compound & space group & case & theory & remark & incompressibility [GPa] & experiment \\
\hline
trigonal Ti$_{4}$Si$_{2}$CN & #164 & - & HSE06 hybrid DFT & - & 194 & - \\
trigonal GaNbZrC & #156 & ordered P3m1 structure with 33% unlike-atom pairs & PET-OMat-S (machine-learned potential) & - & 145 & - \\
rhombohedral WTa$_{3}$O$_{6}$ & #146 & - & PET-OMAD-S (machine-learned potential) & - & 255 & - \\
VB3 & R-3m & - & PET-MAD-S 1.6 (machine-learned potential) & - & 247 & - \\
Ti2TaCu & I4/mmm & - & PET-OMat-S (machine-learned potential) & - & 136 & - \\
trigonal HgSnS$_{2}$ & #164 & - & r2SCAN meta-GGA & - & 23 & - \\
orthorhombic FeMn$_{2}$Ge$_{3}$ & #65 & - & GGA-PBEsol & - & 156 & - \\
Co3Ni2 & P4/mmm & - & GGA-PBEsol & - & 240 & - \\
SrMoO4 & I41/amd & - & PET-MAD-S 1.6 (machine-learned potential) & - & 66 & SrMoO4 (I41/a): bulk modulus 72.6 GPa (adiabatic, Hill average from single-crystal elastic constants, ultrasonic pulse) \\
tetragonal Li$_{2}$MgGeS$_{4}$ & #121 & at the lattice parameters of MgLi$_{2}$SnS$_{4}$ & MACE-MPA-0 (machine-learned potential) & - & 29 & - \\
orthorhombic NiCaSi$_{3}$ & #65 & - & PET-OMat-S (machine-learned potential) & - & 93 & - \\
orthorhombic PbIr$_{2}$ & #62 & at the lattice parameters of Ir$_{2}$Sn & GGA-PBEsol & - & 287 & - \\
ZrSi3C4 & Amm2 & - & MACE-MPA-0 (machine-learned potential) & - & 189 & - \\
orthorhombic Ni$_{2}$Mg & #62 & - & MACE-MPA-0 (machine-learned potential) & - & 110 & - \\
K2TiFCl4 & P4/mmm & - & SevenNet-0 (machine-learned potential) & - & 18 & - \\
cubic GaIrTiCa & #216 & - & PET-OMAD-S (machine-learned potential) & - & 121 & - \\
tetragonal Zn$_{2}$CoFeHf$_{8}$ & #139 & - & GGA-PBEsol & - & 131 & - \\
Si2HCl5 & P21/c & - & rVV10 & - & 9 & - \\
tetragonal Al$_{3}$Fe$_{4}$Mn & #123 & - & DFT-LDA & doubtful & 220 & - \\
ScTaCo & P4/nbm & - & GGA-PBEsol & - & 143 & - \\
MgTi2C & R3m & - & SevenNet-0 (machine-learned potential) & - & 83 & - \\
tetragonal MnRb$_{3}$Cl$_{5}$ & #140 & - & GGA-PBEsol & - & 14 & - \\
tetragonal Ni$_{2}$TaAl & #123 & - & GGA-PBEsol & - & 201 & - \\
BaAl2GeO6 & R-3 & - & GGA-PBEsol & - & 118 & - \\
tetragonal Al$_{4}$NiCoAg$_{2}$ & #99 & at the lattice parameters of Ru$_{2}$CoNiAl$_{4}$ & GGA-PBEsol & - & 215 & - \\
Cs2SrClI3 & Immm & on the lattice of Cs2CaClI3 & PET-OMat-S (machine-learned potential) & - & 17 & - \\
Ag6ZnGa & P4/mmm & - & PET-MAD-S 1.6 (machine-learned potential) & - & 80 & - \\
rhombohedral Bi$_{2}$AuK$_{5}$ & #166 & - & r2SCAN meta-GGA & - & 16 & - \\
trigonal InTaNbC & #164 & at the lattice parameters of NbVInC & SevenNet-l3i5 (machine-learned potential) & - & 218 & - \\
trigonal Bi$_{2}$Ti$_{3}$ScP$_{2}$ & #156 & - & DFT-LDA & - & 111 & - \\
hexagonal ZnCuAs & #186 & - & PET-OMat-S (machine-learned potential) & - & 70 & - \\
tetragonal InHfSc$_{2}$ & #123 & - & GGA-PBEsol & - & 80 & - \\